Computed values

Crystal, Case, Method, Remark, "Log10 of the rate of crossing the barrier in s⁻¹ (from the gas at 1 Torr, per free site, 250 °C)", "Log10 of the rate of crossing the barrier in s⁻¹ (from the gas at 1 Torr, per free site, 600 °C)", "Log10 of the rate constant of crossing the barrier in s⁻¹ (from the adsorbed state, 25 °C)", "Log10 of the rate constant of crossing the barrier in s⁻¹ (from the adsorbed state, 250 °C)", "Log10 of the rate constant of crossing the barrier in s⁻¹ (from the adsorbed state, 600 °C)"
a-Si3N4 with 4.3 NH2/nm² and 4.3 NH/nm², "etch step (*N)2(*NH)Si(NH2) + HF(g) → (*N)2SiF(NH2)···*NH2 (HF adding across the Si-N back bond (to *NH), with a neighbouring group of the surface as the proton's relay), at the Si (initially N 1.71/1.71/1.81/1.85 Å), 1.16 nm² cell area", transition-state theory on rev-vdW-DF2//r2SCAN+rVV10, "r2SCAN+rVV10 missed its lab check on barriers; a higher saddle may lie on the way; its edge-sharing tetrahedra may be unusually reactive; one patch of a glass that a learned potential made; one site of one small amorphous model; the saddle covers only a later part of the step; the surface is metastable, as it has a lower form", -3.9, -1.4, -12.0, -1.0, 4.8